Computed values

- AuAl2 intermetallic in Fm-3m, unsupported (110) film with a thickness of 0.21 nm, made, 1 monolayer: RPBE on rescaled r2SCAN geometries (remark: not checked against measurements) excess energy with respect to bulk at 0 K 0.945 eV/atom, excess energy per unit nominal surface area at 0 K 0.86 J m⁻²